monoclinic HfO2 in No. 14, N–N defect pair (N_O–N_O), most favourable atomic arrangement for each defect charge / HSE06 (remark: the spin is unsure; not checked against measurements) / relaxation volume (charge +2, Fermi level at the valence band top) 4.2 Å³ / relaxation volume (charge +2, Fermi level at the conduction band bottom) 4.3 Å³